Calculated properties

Calculations on AgHgSBr [Pmma] with r2SCAN+rVV10 yield an electric field gradient V_zz at Ag of -11.4 ×10²¹ V/m², a η_Q(Ag) of 0.92, an electric field gradient V_zz at S of -8.11 ×10²¹ V/m², a η_Q(S) of 0.32, a S quadrupolar coupling magnitude of 13.6 MHz and a highest-frequency S NQR line of 6.92 MHz.
Calculations on KIF₂ [R-3m] with DFT (r2SCAN) yield an electron DOS effective mass of 0.92 mₑ, an effective conduction band density of states (300 K) of 2.2e+19 cm⁻³, a splitting between the lowest and second-lowest conduction bands of 3.42 eV, an effective mass (holes) of 2.5 mₑ, a hole DOS effective mass of 5.0 mₑ and a valence band effective density of states N_v at room temperature of 2.8e+20 cm⁻³.
Calculations on HfCo₃Al₂ [P-3m1] with DFT (r2SCAN) yield a V/N of 13 Å^3/atom.
With DFT (r2SCAN), we obtain for CaAu₃Ge [P4/nmm] an E_form of -0.5 eV atom⁻¹.